Computed values

* gamma′-Fe$_{4}$N in Pm$\bar{3}$m: MS-B86bl average DOS within approximately ±0.4 eV of the Fermi level 0.751 states/eV per atom, DOS spin polarization near E$_{F}$ -68.75 %, highest spin magnetic moment among all atomic sites 3.022 μ_B; vs lab value: ordered moment = 2.01 μB (γ' antiperovskite, for Fe, face-centre site Fe II)
* TaMo$_{3}$Se$_{7}$Te in P3m1, 1.5 GPa: optB88-vdW average DOS within approximately ±0.4 eV of the Fermi level 0.253 states/eV per atom
* FeRuSi$_{2}$ in P4/mmm: HSE06 hybrid DFT average DOS within approximately ±0.4 eV of the Fermi level 0.088 states/eV per atom
* In$_{5}$AlN$_{3}$P$_{3}$ in P3m1, +3.6% [0001]/[1$\bar{1}$00] shear strain: HSE06 hybrid DFT average DOS within approximately ±0.4 eV of the Fermi level 0.038 states/eV per atom, E$_{strained}$ − E$_{unstrained}$ 2.687 meV/atom, tangential stress 1.238 GPa
* Sr$_{2}$Mg$_{4}$Pt$_{2}$SnPb in Amm2: DFT (PBEsol) average DOS within approximately ±0.4 eV of the Fermi level 0.563 states/eV per atom, maximum phonon frequency at Γ (simulation cell) 275.6 cm⁻¹, alloy formation enthalpy from the I4mm parent compounds SrMg$_{2}$PtSn and SrMg$_{2}$PtPb 0.983 meV/atom
* Mn$_{2}$FeCo$_{3}$Si$_{6}$ in C2/m: r2SCAN meta-GGA average DOS within approximately ±0.4 eV of the Fermi level 0.415 states/eV per atom, G$_{Hill}$ 108.1 GPa, aggregate Young's modulus Y (VRH) 284.5 GPa, maximum phonon frequency at Γ (simulation cell) 421.1 cm⁻¹, Poisson's ratio (Voigt–Reuss–Hill average) 0.315, speed of sound (longitudinal, polycrystalline) 7.642 km s⁻¹
* PdIn in R$\bar{3}$m: DFT (PBEsol) average DOS within approximately ±0.4 eV of the Fermi level 0.352 states/eV per atom
* ZrPtSe2Te2 in C2/m: rVV10 average DOS within approximately ±0.4 eV of the Fermi level 0.280 states/eV per atom, maximum phonon frequency at Γ (simulation cell) 219.0 cm⁻¹
* Ge$_{2}$Si$_{3}$C$_{2}$ in R3m, 4 GPa: HSE06 hybrid DFT average DOS within approximately ±0.4 eV of the Fermi level 0.110 states/eV per atom
* Zr$_{8}$CuAgGa$_{2}$ in P422: optB88-vdW average DOS within approximately ±0.4 eV of the Fermi level 1.146 states/eV per atom
* MoSe$_{3}$ in P2$_{1}$/c: SOGGA average DOS within approximately ±0.4 eV of the Fermi level 0.437 states/eV per atom
* Nb$_{4}$VCrC$_{2}$N$_{4}$ in Cm, (100) biaxial strain, ε = -3%: AM05 average DOS within approximately ±0.4 eV of the Fermi level 0.368 states/eV per atom
* Pt$_{3}$Te$_{4}$Se$_{2}$ in R3: r2SCAN+rVV10+SOC average DOS within approximately ±0.4 eV of the Fermi level 0.342 states/eV per atom
* AlBiO$_{2}$ in C2/m: DFT (PBEsol) average DOS within approximately ±0.4 eV of the Fermi level 0.143 states/eV per atom, maximum phonon frequency at Γ (simulation cell) 587.1 cm⁻¹
* GeIn4STe6 in P-3m1: DFT-LDA average DOS within approximately ±0.4 eV of the Fermi level 0.378 states/eV per atom
* Ta$_{5}$Al in Cmmm: DFT-LDA average DOS within approximately ±0.4 eV of the Fermi level 0.972 states/eV per atom
* TaNbPt2Pd8 in C2/m, +4.5% uniaxial strain along [100]: r2SCAN meta-GGA average DOS within approximately ±0.4 eV of the Fermi level 0.583 states/eV per atom, E$_{strained}$ − E$_{unstrained}$ 15.48 meV/atom, uniaxial stress (tension positive) 7.416 GPa
* AlB2-type TaB$_{2}$: r2SCAN+rVV10 average DOS within approximately ±0.4 eV of the Fermi level 0.326 states/eV per atom
* Ta3C2As in P63/mmc: r2SCAN meta-GGA average DOS within approximately ±0.4 eV of the Fermi level 0.417 states/eV per atom
* Cs2RbNi3H9 in R-3m: r2SCAN+rVV10 average DOS within approximately ±0.4 eV of the Fermi level 0.244 states/eV per atom
* Ta4ZrNbW2Co4 in Amm2, +0.75% biaxial strain in the (001) plane: r2SCAN meta-GGA average DOS within approximately ±0.4 eV of the Fermi level 0.879 states/eV per atom, E$_{strained}$ − E$_{unstrained}$ 1.621 meV/atom, average in-plane stress (tensile positive) 2.086 GPa
* Y$_{4}$Hf$_{3}$ZrPb$_{4}$ in C2/m, at the lattice parameters of Y$_{4}$Hf$_{3}$ZrSb$_{4}$: optB88-vdW average DOS within approximately ±0.4 eV of the Fermi level 1.087 states/eV per atom
* CdHgO$_{2}$ in P4/mmm: r2SCAN+SOC average DOS within approximately ±0.4 eV of the Fermi level 0.180 states/eV per atom
* ScZr$_{4}$ in I4/m: rev-vdW-DF2 average DOS within approximately ±0.4 eV of the Fermi level 1.429 states/eV per atom
* Y$_{10}$PN in P2/m, (001) in-plane biaxial strain of +3%, no out-of-plane cell relaxation: HSE06 hybrid DFT average DOS within approximately ±0.4 eV of the Fermi level 1.056 states/eV per atom, E$_{strained}$ − E$_{unstrained}$ 20.24 meV/atom, average in-plane stress (tensile positive) 3.398 GPa
* V$_{2}$Pd$_{8}$NiRu in C2/m, uniaxial strain ε = +1.6% along [010]: WC average DOS within approximately ±0.4 eV of the Fermi level 1.129 states/eV per atom
* 9R-BaRuO$_{3}$ in R$\bar{3}$m, +5.4% [1$\bar{1}$00]/[11$\bar{2}$0] shear strain: AM05 average DOS within approximately ±0.4 eV of the Fermi level 0.588 states/eV per atom, E$_{strained}$ − E$_{unstrained}$ 6.958 meV/atom, tangential stress 2.932 GPa
* TaSn$_{3}$S$_{5}$Se$_{3}$ in Pm: HSE06 hybrid DFT average DOS within approximately ±0.4 eV of the Fermi level 0.120 states/eV per atom
* Sr3CaNi4C4 in I-42m: revTPSS average DOS within approximately ±0.4 eV of the Fermi level 0.456 states/eV per atom
* TiAgGa in Amm2: HSE03 average DOS within approximately ±0.4 eV of the Fermi level 0.525 states/eV per atom
* CdSi in Cmcm: HSE06 hybrid DFT average DOS within approximately ±0.4 eV of the Fermi level 0.271 states/eV per atom
* Ta2CoRu5 in I4/mmm: OFR2 average DOS within approximately ±0.4 eV of the Fermi level 1.088 states/eV per atom